DFT results

We ran r2SCAN meta-GGA on Mg₂Pd₂Au₇ [Immm] and found that its electric field gradient V_zz at Mg is 0.72 ×10²¹ V/m², its EFG asymmetry parameter η at the Mg site is 0.34, its Mg quadrupolar coupling constant C_Q (absolute value) is 3.45 MHz, its highest Mg NQR frequency is 1.01 MHz, its electric field gradient V_zz at Pd is 3.92 ×10²¹ V/m² and its EFG asymmetry parameter η at the Pd site is 0.58.
When Ta₈Nb₂Au [C2/m] is calculated with r2SCAN meta-GGA, the d_NN(Ta–Ta) is 2.82 Å, the first-neighbor distance r(Ta–Nb) is 2.84 Å and the first-neighbor distance r(Ta–Au) is 2.89 Å.
We ran HSE06 hybrid DFT on Ra₂LaCu₂CoO₇ [Pmmm] and found that its calculated direct band gap is 1.62 eV and its calculated band-gap energy (incl. SOC) is 1.60 eV.
We ran r2SCAN+U+rVV10 on KMn₂Cl₆ [C2/m] and found that its first-neighbor distance r(Mn–Cl) is 2.38 Å and its first-neighbor distance r(K–Cl) is 3.08 Å.
We ran r2SCAN meta-GGA on CsCaP₃O₉ [Pnma] and found that its energy above hull (E_hull) is 0.0 meV per atom, its crystal binding energy relative to isolated atoms is 5.39 eV/atom and its ρ is 2.83 g cm⁻³.
We ran r2SCAN meta-GGA on Ru₂TaIn [Fm3̄m] and found that its first-neighbor distance r(Ru–In) is 2.74 Å and its first-neighbor distance r(Ru–Ta) is 2.74 Å.
When Pd₅Zn₂Sb [Fmm2] is calculated with r2SCAN meta-GGA, the partial DOS of Pd 4d states at E_F per eV and Pd atom is 0.26, the partial DOS of Zn 3d states at E_F per eV and Zn atom is 0.005, the partial DOS of Sb 5s states at E_F per eV and Sb atom is 0.041 and the partial DOS of Sb 5p states at E_F per eV and Sb atom is 0.50.
We ran r2SCAN+rVV10 shifted to the HSE06 gap on C6H4CuN4O2 [P212121] and found that its photon energy at which the direct absorption coefficient reaches 1 μm⁻¹ is 3.07 eV, its calculated energy difference ΔE (absorption onset minus band gap) is 0.02 eV, its photon energy at which the direct absorption coefficient reaches 10 μm⁻¹ is 3.13 eV, its α_direct at λ = 589 nm is 0.00 per μm and its theoretical maximum power conversion efficiency of a 0.5 μm thick solar cell from direct absorption is 3.1 %.
When Hf3Zr [Imm2] is calculated with r2SCAN meta-GGA, the heat of formation is 0.01 eV/atom.
We ran r2SCAN+rVV10 on RbEuCl₃ [R3c] and found that its heat of formation is -2.58 eV/atom.
We ran r2SCAN meta-GGA on ZnGa₃ON₃ [P1] and found that its pressure derivative of the band gap is 15.6 meV/GPa, its calculated V(dE_g/dV) is -2.74 eV, its calculated a_V (lowest direct gap) is -2.74 eV and its bulk modulus is 175 GPa.
When Sc₃Co₇Ga₂ [R3̄m] is calculated with r2SCAN meta-GGA, the per-atom electron population of the occupied Ga(4p) states is 2.6 and the occupied Ga 4p band centre relative to E_F is -3.76 eV.